According to PBEsol, a neutral missing boron atom (v$_\text{B}$) in neptunium diboride (NpB$_{2}$) (P6/mmm) (calculated in a cell of 24 atoms) has a mean radial shift ⟨Δr⟩ of the defect's first neighbours (negative if inward) of 0.085 Å and a displacement d$_{max}$ of the most displaced host atom of 0.085 Å.

According to HSE06, a neutral missing arsenic atom (v$_\text{As}$) in Al$_{4}$P$_{3}$As (Pmm2) (calculated in a cell of 32 atoms) has a mean radial shift ⟨Δr⟩ of the defect's first neighbours (negative if inward) of -0.228 Å and a displacement d$_{max}$ of the most displaced host atom of 0.453 Å.

According to r²SCAN, a neutral Fe vacancy (site 2 of 3) in La2YFe9 (R-3m) (36-atom cell) has a mean radial shift ⟨Δr⟩ of the defect's first neighbours (negative if inward) of -0.075 Å and a displacement d$_{max}$ of the most displaced host atom of 0.173 Å.

At the r²SCAN level, a neutral Cl vacancy (site 1 of 2) in Cs2IrFCl5 (I4mm) (36-atom cell) shows a mean radial shift ⟨Δr⟩ of the defect's first neighbours (negative if inward) of 0.145 Å and a displacement d$_{max}$ of the most displaced host atom of 0.145 Å.

At the r²SCAN level, a neutral missing platinum atom (v$_\text{Pt}$) in ZrPtIn (F$\bar{4}$3m) (calculated in a cell of 24 atoms) shows a mean radial shift ⟨Δr⟩ of the defect's first neighbours (negative if inward) of 0.080 Å and a displacement d$_{max}$ of the most displaced host atom of 0.176 Å.

According to r²SCAN, a neutral gallium-on-vanadium antisite defect (Ga$_\text{V}$) in full-Heusler VRu$_{2}$Ga (calculated in a cell of 32 atoms) has a mean radial shift ⟨Δr⟩ of the defect's first neighbours (negative if inward) of 0.019 Å and a displacement d$_{max}$ of the most displaced host atom of 0.019 Å.

According to r²SCAN, a neutral silver-on-platinum antisite defect (Ag$_\text{Pt}$) in MgPtPdAg (Pmmm) (calculated in a cell of 32 atoms) has a mean radial shift ⟨Δr⟩ of the defect's first neighbours (negative if inward) of 0.025 Å and a displacement d$_{max}$ of the most displaced host atom of 0.068 Å.

According to r²SCAN, a neutral Nb vacancy in K3TiNb2O9 (P-3m1) (30-atom cell) has a mean radial shift ⟨Δr⟩ of the defect's first neighbours (negative if inward) of 0.222 Å and a displacement d$_{max}$ of the most displaced host atom of 0.733 Å.

According to r²SCAN, a neutral missing aluminum atom (v$_\text{Al}$) (next to 5 Ag and 7 Al) in Ag$_{3}$Al$_{5}$ (P2/m) (calculated in a cell of 32 atoms) has a mean radial shift ⟨Δr⟩ of the defect's first neighbours (negative if inward) of -0.022 Å and a displacement d$_{max}$ of the most displaced host atom of 0.088 Å.

According to r²SCAN, a neutral missing zinc atom (v$_\text{Zn}$) (site 3 of 3) in Sr$_{2}$Zn$_{4}$AlGe$_{3}$ (P$\bar{4}$m2) (calculated in a cell of 30 atoms) has a mean radial shift ⟨Δr⟩ of the defect's first neighbours (negative if inward) of -0.124 Å and a displacement d$_{max}$ of the most displaced host atom of 0.233 Å.

At the r²SCAN level, a neutral missing zinc atom (v$_\text{Zn}$) (site 2 of 5) in La$_{2}$Zn$_{7}$Ga (P$\bar{4}$m2) (calculated in a cell of 30 atoms) shows a mean radial shift ⟨Δr⟩ of the defect's first neighbours (negative if inward) of -0.073 Å and a displacement d$_{max}$ of the most displaced host atom of 0.208 Å.

According to r²SCAN, a neutral missing nickel atom (v$_\text{Ni}$) (site 2 of 3) in PtNi$_{6}$AgAl$_{8}$ (Cmmm) (calculated in a cell of 32 atoms) has a mean radial shift ⟨Δr⟩ of the defect's first neighbours (negative if inward) of -0.026 Å and a displacement d$_{max}$ of the most displaced host atom of 0.261 Å.

At the r²SCAN level, a neutral missing vanadium atom (Va$_\text{V}$) (site 5 of 5) in V$_{14}$MoIr (P4/mmm) (calculated in a cell of 32 atoms) shows a mean radial shift ⟨Δr⟩ of the defect's first neighbours (negative if inward) of -0.097 Å and a displacement d$_{max}$ of the most displaced host atom of 0.127 Å.

According to r2SCAN+D3(BJ), a neutral tantalum-on-selenium antisite defect (Ta$_\text{Se}$) (next to 1 Sn and 2 Ta) in HfTa$_{2}$SnSe$_{8}$ (P2/m) (calculated in a cell of 36 atoms) has a mean radial shift ⟨Δr⟩ of the defect's first neighbours (negative if inward) of -0.242 Å and a displacement d$_{max}$ of the most displaced host atom of 1.293 Å.

According to r²SCAN, a neutral missing tellurium atom (v$_\text{Te}$) (site 3 of 3) in MgCd$_{2}$Te$_{3}$ (P2$_{1}$) (calculated in a cell of 24 atoms) has a mean radial shift ⟨Δr⟩ of the defect's first neighbours (negative if inward) of -0.170 Å and a displacement d$_{max}$ of the most displaced host atom of 1.005 Å.

At the r²SCAN level, a neutral arsenic-on-sodium antisite defect (As$_\text{Na}$) in KNa$_{2}$AsS$_{4}$ (I$\bar{4}$2m) (calculated in a cell of 32 atoms) shows a mean radial shift ⟨Δr⟩ of the defect's first neighbours (negative if inward) of -0.127 Å and a displacement d$_{max}$ of the most displaced host atom of 0.368 Å.